First-principles data

CdPb3S4 (space group P4/mmm) by DFT-PBEsol -> E_form -0.53 eV per atom
I6InK2Sb (space group R3) by PET-OMAD-S (machine-learned potential) (remark: without LO-TO splitting) -> highest phonon wavenumber at q = 0 (without LO–TO splitting) 117 cm⁻¹
MgHg5Te6 (space group P3m1), +0.5% uniaxial strain along [11-20] by PBEsol+D3(BJ) -> computed Eg (direct) 0.243 eV
Cl6PbSi (space group Fm-3m) by DFT (LDA) (remark: doubtful) -> hole effective mass (harmonic mean over directions) 1.355 m₀
Sc3In (space group Pm-3m) by WC+SOC -> D(E) averaged from about 0.2 eV below to about 0.2 eV above EF 1.843 states/eV per atom, average Fermi velocity 1.748 10⁵ m/s
La2MoN6W (space group R3) by DFT-r2SCAN -> hole effective mass (harmonic mean over directions) 1.363 m₀, median energy of optical transitions 3.954 eV
Y3InN2 (space group P63/mmc), at 16 GPa by DFT-r2SCAN -> cell parameter a 3.370 Å, lattice parameter c 20.58 Å, ρ_calc 6.719 g/cm³, average nearest-neighbor distance ⟨dNN⟩ 2.470 Å, d_min(N–first shell) 2.318 Å, longest N–X distance (X = first-shell neighbor) 2.407 Å
As2CrMn (space group Pmn2_1) by MACE-MPA-0 (machine-learned potential) -> E_form -0.25 eV per atom
ScSeY (space group P4/nmm), biaxial ε∥ = +0.8%, (001) plane by DFT-r2SCAN -> ε⊥ (normal to the (001) plane) -0.465 %
Ca6Mg2CN (space group P4/mmm), at 2 GPa by DFT-r2SCAN -> D(E) averaged from about 0.2 eV below to about 0.2 eV above EF 0.837 states/eV per atom
Pb5SSeTe3 (space group R3m) by DFT-PBEsol -> mean atomic volume 39.7 A^3/atom
BiCuSeTe (space group R3m) by DFT-HSE06 -> computed Eg (direct) 1.489 eV